| Compound | Space group | Case | Functional | Remark | Result |
|---|---|---|---|---|---|
| Ni3Si | #221 | Pt_{i} center | r²SCAN | not checked against measurements; it pushes an atom of Ni off its site | E_sol(Pt) vs. bulk Pt 3.68 eV |
| Al2SiO5 on GaN(0001) | - | N atom (bonded to 1 Si at 1.71 Å and 3 Ga at 2.00 to 2.13 Å; bonded to the added Si; 1.5 Å into the GaN from the interface at the Ga face (0001) of GaN) at a Ga dangling bond (backed by three N) with Si in place of the Ga (charge +2; 1.4 Å into the GaN from the interface at the Ga face (0001) of GaN) in a stack | HSE06 ΔSCF | atoms' shifts narrowly missed their lab check; one small model of the interface | N 1s core-level shift relative to the mean binding energy inside defect-free GaN 1.95 eV |
| HfO2 | Pca21 | C on O's site, on the O site with 4 Hf neighbours at a mean 2.18 Å, net spin 0 μB at charge +6 and 1 μB at charge +5, in a metastable form at charge +6 | DD-r2SCAN | it has rearranged away from the named sites; one charge is never the lowest (negative U); an unsure charge correction; a lower structure may be missing | ΔQ (+6/+5) 3.19 amu^½ Å; maximum atomic displacement between charge states +6 and +5 0.28 Å |
| trisilylamine adsorbed on bare wurtzite ZnO(10-10) | - | coverage 0.75 per nm², intact | HSE06-D3//r2SCAN+rVV10 | not checked against measurements; at best metastable, as a reacted form is lower in r2SCAN+rVV10 | adsorption energy, defined as E(adsorbate/surface) − E(surface) − E(free adsorbate) -1.41 eV |
| the reaction cyclo[CH2CH2CH2CHCH2CH2CHCH]* → cod* + H* on Pt(111) | - | cod: 1,5-cyclooctadiene | rev-vdW-DF2 | not checked against measurements | energy of reaction with all species adsorbed separately -0.01 eV |
| the product complex of the gas-phase ligand exchange RuHCl3 + AlH3 → RuH2Cl2 + AlH2Cl | - | singlet | r2SCAN-D4//ωB97X-D3(BJ) | not checked against measurements; a ground state's spin is unsure | H − H(separated reactants) at 298 K -296.8 kJ mol⁻¹ |
| aqueous-phase rupture of the Si–O linkage by the HF2⁻ ion in zirconium silicate modeled as the cluster SiF3-OZr(OH)3 | - | 3 further explicit waters, etchant at 1 mol/L, associative path | LC-ωPBE-D3(BJ)/SMD//B3LYP-D4 | this method missed its lab check; includes the metal's uptake of water; the metal may hold too few waters; forms with a further bridge, which can be much lower, were left out | ΔG(separated reactants → reactant complex) at 25 °C -33.5 kJ mol⁻¹; activation free energy from the separated reactants to the first transition state (Si–F bond formation) at 25 °C -24.8 kJ mol⁻¹; Gibbs free energy at 25 °C of adduct intermediate Int1 referenced to the infinitely separated reactants -61.7 kJ mol⁻¹; Gibbs energy ΔG of transition state 2 (transfer of hydrogen) relative to the infinitely separated reactants at 25 °C -33.0 kJ mol⁻¹; G_rel of intermediate 2 (adduct, 25 °C, reference: reactants at infinite separation) -44.3 kJ mol⁻¹; ΔG(TS3, Si–F formation) vs. separated reactants at 25 °C -22.7 kJ mol⁻¹ |
| NbAl3 | I4/mmm | D022 structure, under a constant hydrostatic tension of 2 GPa, in tension along [001], other stresses relaxed, stress and strain counted from the hydrostatic state | r²SCAN | - | true tensile stress at 15% strain 26.9 GPa |
| Co(PF3)4 + H2O abstraction channel of the gas-phase CoH(PF3)4 + OH reaction | - | - | ωB97M-V//ωB97X-D3(BJ) | this method missed its lab check on transition metals' reaction enthalpies | enthalpy change of the reaction at 298 K -208.8 kJ mol⁻¹; reaction free energy ΔG at 100 °C and 1 bar -218.9 kJ mol⁻¹; reaction free energy ΔG at 200 °C and 1 bar -221.2 kJ mol⁻¹; reaction free energy ΔG at 300 °C and 1 bar -223.4 kJ mol⁻¹; reaction free energy ΔG at 400 °C and 1 bar -225.4 kJ mol⁻¹ |
| Co/Si-terminated CoSi2(110): SiI3OC(CH3)(CHC(CH3)(O))* -> SiI2OC(CH3)(CHC(CH3)(O))* + I* | - | - | rev-vdW-DF2 | this method missed its lab check; the saddle has no imaginary mode on a rigid slab | transition-state energy referenced to the vapour-phase reactant -1.96 eV |
| rhombohedral BaO3Ti | - | N_{O} center | G0W0 from r2SCAN + r2SCAN relaxation energies | an unsure finite-size correction; the host's gap is unsure; not converged with the cell's size; not checked against measurements | (5+/4+) thermodynamic transition level above the valence band edge 0.30 eV |
| 6-atom cobalt cluster on the bare (110) surface of rutile TiO2 | - | lowest form found, unreacted with the surface | rev-vdW-DF2 | the same calculation in r2SCAN+rVV10 missed its lab check; an atom lies within the surface; includes the cost of raising sunken adatoms to the surface; another search's cluster is lower in this method; depends on the slab's thickness | −E_form per atom of the adsorbed cluster, relative to isolated adatoms (positive = stable) 0.26 eV; energy to remove one atom from the cluster as an isolated adatom 0.36 eV |
| the reaction NiCp(NO)* → Ni(Cp)* + NO* on Ni/Si-terminated NiSi(111) precovered with 1.9 (Cp) per nm² | - | 1.54 nm² cell | rev-vdW-DF2 | this method missed its lab check on clean surfaces' barriers | activation energy from the adsorbed reactant 0.45 eV; transition-state energy referenced to the vapour-phase reactant -2.17 eV |
| amorphous In-Ga-Zn-O (In:Ga:Zn = 2:1:3) | - | O atom (bonded to 2 In and 2 Zn at 1.90 to 2.30 Å), defect-free, quenched sample 3 | r²SCAN | such values missed their lab check; a learned potential made the glass | C_Q(¹⁷O) -2.24 MHz; asymmetry ηQ of the quadrupole coupling tensor 0.75 |
| α-cristobalite SiO2(101) surface with 4.9 single silanol groups per nm² | - | O atom (in C10H10O3Y; bonded to O and C; one of 2 alike) of the adsorbed product of the step O-Y(C5H5)2* + O3 → O-Y(C5H5)(C5H5O3)* (earlier: YCp3 binds at O-H and loses Cp as CpH), coverage 0.61 per nm² | HSE06 ΔSCF on r2SCAN+rVV10 geometries | its lab check passed, but had no case like this; the product may have lower forms; less sure, as electrons probably drifted into a level that the hole pulls down | O 1s BE (vs. E_vac of the adsorbate-free surface, one-point calibration to experiment) 538.94 eV; EB(O 1s) − EB(substrate O 1s) 0.99 eV |
| NH3* → NH2* + H* on Al/Ni-terminated NiAl(110) with 6.4 preadsorbed NH per nm² | - | 0.94 nm² cell | r2SCAN+rVV10//rev-vdW-DF2 | the same calculation in rev-vdW-DF2 missed its lab check on clean surfaces' barriers; the surface itself rearranges | activation energy from the adsorbed reactant 0.94 eV |